Calculated properties

Q: What does r2SCAN give for LaSeS [P21/c, No. 14]?
A: The EFG Vzz (La) is -5.83 ×10²¹ V/m², the electric field gradient asymmetry η at the lanthanum nucleus is 0.64, the La quadrupolar coupling constant CQ (absolute value) is 29.1 MHz, the highest ν_NQR(La) is 5.96 MHz, the EFG Vzz (Se) is 44.0 ×10²¹ V/m² and the electric field gradient asymmetry η at the selenium nucleus is 0.07.

Task: estimate the r2SCAN result for V2NiPt9 [P4/mmm].
Answer: Ni magnetic moment 1.02 Bohr magnetons